Computed values

Au2MgMn [P4/mmm]
functional: DFT (r2SCAN)
absorption of a small sphere in water (400 to 700 nm): 24 μm²/μm³
absorption of a small sphere in water (700 to 1350 nm): 3.2 μm²/μm³

BaIn2MgSn [Imm2]
functional: DFT (r2SCAN)
absorption of a small sphere in water (400 to 700 nm): 13 μm²/μm³
absorption of a small sphere in water (700 to 1350 nm): 5.1 μm²/μm³

AuNi4Yb [F-43m]
functional: DFT (r2SCAN)
absorption of a small sphere in water (400 to 700 nm): 19 μm²/μm³
absorption of a small sphere in water (700 to 1350 nm): 3.8 μm²/μm³

AlCu2RhSc4 [R-3m]
functional: DFT (r2SCAN)
absorption of a small sphere in water (400 to 700 nm): 20 μm²/μm³
absorption of a small sphere in water (700 to 1350 nm): 7.3 μm²/μm³

MgSe8Ta4 [P6_3/mmc]
functional: DFT (r2SCAN)
absorption of a small sphere in water (400 to 700 nm): 5.5 μm²/μm³
absorption of a small sphere in water (700 to 1350 nm): 4.3 μm²/μm³

LaIrC [P42/mmc]
functional: DFT (r2SCAN)
absorption of a small sphere in water (400 to 700 nm): 21 μm²/μm³
absorption of a small sphere in water (700 to 1350 nm): 6.2 μm²/μm³

MgMnNiRh [F-43m]
functional: DFT (r2SCAN)
absorption of a small sphere in water (400 to 700 nm): 19 μm²/μm³
absorption of a small sphere in water (700 to 1350 nm): 5.1 μm²/μm³

RhSrZr [P4/nmm]
functional: DFT (r2SCAN)
absorption of a small sphere in water (400 to 700 nm): 17 μm²/μm³
absorption of a small sphere in water (700 to 1350 nm): 6.5 μm²/μm³